First-principles data

We ran DFT (PBE) on Pb-site Ag in rock-salt PbTe (Fm-3m) (1 out of 16) (remark: doubtful) and found that its substitution energy E_sub is 1.34 eV.

We ran vdW-DF on C-site N in CMoTi (P3m1) (1 out of 9) (remark: doubtful: it includes the strain energy of another functional's geometry) and found that its substitution energy E_sub is -1.46 eV.

When Se-site As (next to 1 Mg and 3 Zn) in MgSe₂Zn (P3m1) (1 out of 18) is calculated with PBE+D3(BJ) (remark: doubtful: it includes the strain energy of another functional's geometry), the substitution energy E_sub is 2.39 eV.

When Bi substituting for Nb (next to 2 C and 4 N) in Nb2WCN2 (Amm2) (1 in 10) is calculated with AM05 (remark: doubtful: it includes the strain energy of another functional's geometry), the substitution energy E_sub is 6.46 eV.

When Ge-site Pb in GeMoSi (I4mm) (1 out of 9) is calculated with DFT-LDA (remark: doubtful: it includes the strain energy of another functional's geometry), the substitution energy E_sub is 2.52 eV.

We ran WC on N-site O in orthorhombic CKNS (1 out of 8) (remark: doubtful: it includes the strain energy of another functional's geometry) and found that its substitution energy E_sub is -0.65 eV.

We ran DFT (PBEsol) on As substituting for Se (site 1 of 2) in Cd3Se2Te (P3m1) (1 in 18) and found that its substitution energy E_sub is 1.75 eV.

When O-site Cl (4-fold site) in O₄SiSn (Cmmm) (1 out of 16) is calculated with r²SCAN+rVV10 (remark: doubtful: it includes the strain energy of another functional's geometry), the substitution energy E_sub is 4.13 eV.

When Li substituting for Mg in ilmenite-type MgSnO3 (R-3) (1 in 8) is calculated with PBE+D3(BJ) (remark: doubtful: it includes the strain energy of another functional's geometry), the substitution energy E_sub is 3.90 eV.

When La substituting for Sc in ScBiO3 (R3c) (1 in 6) is calculated with r2SCAN meta-GGA (remark: doubtful: two programs disagree under PBEsol), the substitution energy E_sub is 1.24 eV.

We ran r²SCAN+rVV10 on Sb-site Cd (site 3 of 4) in Ge₂Sb₄SeTe₇ (P1) (1 out of 8) and found that its substitution energy E_sub is -0.55 eV.

When W-site Re in a sheet of Te₂W (1 out of 12) is calculated with DFT (PBEsol) (remark: doubtful), the substitution energy E_sub is 1.01 eV.

We ran PET-OMat-S (machine-learned potential) on Cd-site Ga in CdSe₂Sn (P4/mmm) (1 out of 8) and found that its substitution energy E_sub is 0.14 eV.

When C-site N (next to 3 Hf and 3 Ti) in C₄Hf₃Ti (R-3m) (1 out of 16) is calculated with SevenNet-0 (machine-learned potential), the substitution energy E_sub is -2.09 eV.

When P substituting for O (site 2 of 4) in CdZn3O4 (P3m1) (1 in 16) is calculated with SevenNet-0 (machine-learned potential), the substitution energy E_sub is 3.76 eV.

We ran PET-OMat-S (machine-learned potential) on S-site As in galena (PbS) (1 out of 16) and found that its substitution energy E_sub is 1.51 eV.

We ran DFT (PBEsol) on Ti-site Zr in half-Heusler NiSnTi (1 out of 8) and found that its substitution energy E_sub is -0.33 eV.

We ran MACE-MPA-0 (machine-learned potential) on Sb substituting for Se in CdHg2SeTe2 (P3m1) (1 in 4) and found that its substitution energy E_sub is 0.74 eV.

We ran revPBE on Li-site Pb in GaLiS₂ (R3m) (1 out of 7) (remark: doubtful: it includes the strain energy of another functional's geometry) and found that its substitution energy E_sub is 2.34 eV.

When W-site Nb in MoS₄W (P-6m2) (1 out of 4) is calculated with r²SCAN+D3(BJ), the substitution energy E_sub is -0.86 eV.

We ran DFT (PBE) on Hg-site Cu in wurtzite HgS (P6₃mc) (1 out of 18) and found that its substitution energy E_sub is 0.34 eV.

When In substituting for Zn in MgZn2Te3 (Imm2) (1 in 10) is calculated with WC (remark: doubtful: it includes the strain energy of another functional's geometry), the substitution energy E_sub is 0.82 eV.

We ran PET-OMat-S (machine-learned potential) on Si-site Al in willemite-II N₄Si₃ (1 out of 12) and found that its substitution energy E_sub is 0.65 eV.

When Se-site Te in CuRb₅Se₃ (P31m) (1 out of 9) is calculated with PET-OMat-S (machine-learned potential), the substitution energy E_sub is 0.18 eV.